First-principles data

Compound  Symmetry  Theory  Remark  ΔH$_{mix}$ relative to Sr$_3$PbO (Pm-3m) and Sr$_3$PbS (Pm-3m) [meV per atom]
cubic O1 Pb2 S1 Sr6  Fm-3m  rSCAN  doubtful: the cell and its end members may not have kept one structure  -3.553